Computed values

We ran r2SCAN+SOC on W3VC4 (space group Amm2, #38) and found that its calculated band gap is 0.0 eV.